| compound | symmetry | method | remark | result | experiment |
|---|---|---|---|---|---|
| CuFeSiO4 | No. 82 | r2SCAN+U | - | largest atomic moment 3.74 μB; magnetisation 0.68 T; lead of parallel spins over the best other order 8 meV per magnetic atom | - |
| Cs3Co2O5 | No. 6 | r2SCAN+U | the magnetic order is undecided | largest atomic moment 2.89 μB; magnetisation 0.06 T; lead of parallel spins over the best other order -261 meV per magnetic atom | - |
| Zr2TcCo | No. 225 | DFT-r2SCAN | - | largest atomic moment 1.37 μB; magnetisation 0.00 T; size of the spin polarisation at Fermi level 0.0 %; lead of parallel spins over the best other order -62 meV per magnetic atom | - |
| RbNiF4 | No. 189 | r2SCAN+U | - | largest atomic moment 0.92 μB; magnetisation 0.00 T; lead of parallel spins over the best other order -60 meV per magnetic atom | - |
| Fe2V2O5(PO4)2 | C2 | r2SCAN+U | - | largest atomic moment 3.91 μB; magnetisation 0.00 T; lead of parallel spins over the best other order -11.5 meV per magnetic atom | - |
| Sr3Fe3O8 | Cm | r2SCAN+U+rVV10 | - | largest atomic moment 3.82 μB; magnetisation 0.27 T; lead of parallel spins over the best other order -144 meV per magnetic atom | - |
| PbFe3Ti4O12 | No. 204 | r2SCAN+U | - | largest atomic moment 3.43 μB; magnetisation 0.00 T; lead of parallel spins over the best other order -1 meV per magnetic atom | - |
| CoPtO3 | No. 65 | r2SCAN+U | - | largest atomic moment 2.66 μB; magnetisation 0.64 T | - |
| Ti3Fe2Sb2 | R3m | DFT-r2SCAN | - | largest atomic moment 1.36 μB; magnetisation 0.21 T; size of the spin polarisation at Fermi level 100 % | - |
| Co2WCl7 | No. 26 | r2SCAN+U | - | largest atomic moment 2.58 μB; magnetisation 0.00 T; lead of parallel spins over the best other order -97 meV per magnetic atom | - |
| alabandite (MnS) | - | DFT-r2SCAN | - | largest atomic moment 4.30 μB; magnetisation 0.00 T; lead of parallel spins over the best other order -115.7 meV per magnetic atom | ordered moment 5 μB (α, for Mn, 4.2 K) |
| Co3IrO6 | R3 | r2SCAN+U | - | largest atomic moment 2.45 μB; magnetisation 0.47 T; size of the spin polarisation at Fermi level 100 %; lead of parallel spins over the best other order 6 meV per magnetic atom | - |